Calculated properties

## a-InGaZnO<sub>4</sub>, O atom (neighbours Ga at 1.89 Å (which has 5 O), Zn at 2.11 Å (4 O), In at 2.18 Å (6 O), In at 2.20 Å (6 O)), sample 4, generated by quenching, no defect introduced
LAK ΔSCF on r2SCAN geometries results
remark: not checked against measurements; a learned potential made the glass
O 1s BE shift vs. mean O BE of the defect-free film: -0.40 eV

## HfO<sub>2</sub>/In-terminated InP(001), O atom (bonded to 4 Hf at 2.08 to 2.24 Å; 4.0 Å into the amorphous HfO2 from the interface) in a stack
PBEsol ΔSCF on HSE06 geometries results
remark: atoms' shifts narrowly missed their lab check; one small model of the interface
O 1s binding energy shift relative to the average inside the amorphous HfO<sub>2</sub>: 0.37 eV
initial-state O 1s CLS (vs. a-HfO<sub>2</sub> interior average): 0.27 eV
screening contribution to the O 1s binding energy shift relative to the average in the amorphous HfO<sub>2</sub> interior: 0.10 eV

## HfSiO<sub>4</sub> film on the Si(001) substrate, O atom (bonded to 2 Si at 1.64 Å with an angle of 144°; 4.1 Å from the defect's centre; 0.1 Å into the Si from the interface) at a Si dangling bond (backed by three Si) (charge 0; spin moment 1 μB; 0.6 Å into the Si from the interface) in a stack
HSE06 ΔSCF results
remark: atoms' shifts narrowly missed their lab check; one small model of the interface; the mean of any spin-split line; includes this model's interface dipole
O 1s chemical shift from the average binding energy in the bulk-like region of the amorphous HfSiO<sub>4</sub> in the absence of the defect: -0.42 eV

## amorphous SiO2 with 4.1 Si-CH3 per nm², O atom (in O2; bonded to O, and to Si of the surface) of reacted O2 (turned into CH3O2 (with CH3 from the slab, on Si)), coverage 0.69 per nm²
r2SCAN ΔSCF on r2SCAN+rVV10 geometries results
remark: not checked against measurements; one small patch, and a learned potential made the glass; other products may be lower
shift in O 1s core ionisation energy relative to oxygen attached to 2 H in H<sub>2</sub>O gas: -1.61 eV
initial-state O 1s chemical shift referenced to O bonded to 2 H atoms in the free H<sub>2</sub>O molecule: 1.18 eV
O 1s final-state shift (screening part only) vs. O bonded to 2 H in H<sub>2</sub>O(g): -2.79 eV